First-principles data

At the r2SCAN+rVV10 level, RuSi2O7 (P1) shows a V/N of 12.8 Å³ per atom.
According to r2SCAN, ScGaO2 (scandium gallium oxide) (R-3m) has a V/N of 13.1 Å³ per atom.
According to r2SCAN, VPd2 (Immm) has a bulk elastic modulus of 179 GPa.
According to r2SCAN+rVV10, Sb4B19O2N17Br5F (P1) has a density of 3.39 g/cm³, a signed distance to the hull of all other phases (positive above) of 25 meV per atom and a cohesive energy per atom of 6.05 eV atom⁻¹.
At the r2SCAN level, Co4Si3 (R-3) shows a site magnetic moment (max.) of 1.63 μ_B, a saturation magnetization of 0.63 T, an absolute DOS spin polarization at EF of 100 % and a lowest energy among non-FM spin configurations, referenced to FM of 64 meV per magnetic atom.
At the r2SCAN+rVV10 level, InAlSn3N4 (P1) shows a V/N of 15.7 Å³ per atom.
At the r2SCAN level, LaMnFeCrN4 (Cc) shows a V/N of 13.0 Å³ per atom.
According to r2SCANh, FeRhO3 (iron rhodium oxide) (P6_3/mmc) has a V/N of 10.6 Å³ per atom.
At the r2SCAN+rVV10 level, the (11-21) surface of Ca5P3 (P63/mcm) shows a γ_surf of 0.91 J/m2.
According to r2SCAN+rVV10, Ge3As6S (P2_1/c) has a V/N of 24.3 Å³ per atom.
At the r2SCAN level, Mg2PtAs (magnesium platinum arsenide) (P6_3/mmc) shows a V/N of 18.0 Å³ per atom.
At the r2SCAN level, Th2PaGa2P2 (thorium protactinium gallium phosphide) (R-3m) (remark: the magnetic order is undecided) shows a site magnetic moment (max.) of 0.18 μ_B, a saturation magnetization of 0.00 T, an absolute DOS spin polarization at EF of 0.00 % and a lowest energy among non-FM spin configurations, referenced to FM of -1 meV per magnetic atom.
At the r2SCAN level, BaVSe4 (barium vanadium selenide) (Pc) shows a V/N of 26.2 Å³ per atom.
According to r2SCAN+rVV10, Ti2V3P5 (titanium vanadium phosphide) (Cmcm) has a site magnetic moment (max.) of 1.28 μ_B and a lowest energy among non-FM spin configurations, referenced to FM of -54 meV per magnetic atom.
At the r2SCAN level, Co4(CN2)N3 (P-4m2) shows a formation enthalpy of 0.14 eV atom⁻¹.
At the r2SCAN level, BaGeIrO6 (P312) shows a signed distance to the hull of all other phases (positive above) of 22 meV per atom.
At the r2SCAN+U level, ZnCoO2 (zinc cobalt oxide) (P-4m2) shows a shear modulus of elasticity of 39 GPa and an E-modulus of 108 GPa.
At the r2SCAN level, intermetallic La4Ni2Ru (I-42d) shows a formation enthalpy of -0.24 eV atom⁻¹.
At the r2SCAN level, Mg2Ga2O5 (magnesium gallium oxide) (C2) shows a calculated smallest direct gap of 3.14 eV.
At the HSE06 level, Ga3As2P (Imm2) shows a calculated smallest direct gap of 1.71 eV, a density of 4.90 g/cm³ and a signed distance to the hull of all other phases (positive above) of 6 meV per atom.
According to r2SCAN+rVV10, ZnSn2Sb2 (zinc tin antimonide) (I4_1/amd) has a shear modulus of elasticity of 25 GPa and an E-modulus of 65 GPa.
At the r2SCAN level, Mn2Pd3S6 (manganese palladium sulfide) (R-3m) shows a density of 4.40 g/cm³, a signed distance to the hull of all other phases (positive above) of 50 meV per atom, a cohesive energy per atom of 3.94 eV atom⁻¹ and a total density of states (TDOS) at EF of 0.17 per eV per atom.
At the r2SCAN+rVV10 level, ZnBe2Se3 (zinc beryllium selenide) (P4_2/mmc) shows a formation enthalpy of -0.71 eV atom⁻¹.
At the r2SCAN level, the (010) face of Co3NiAlSi3 (cobalt nickel aluminum silicide) (P2_1) (NSP calculation) shows a γ_surf of 2.09 J/m2.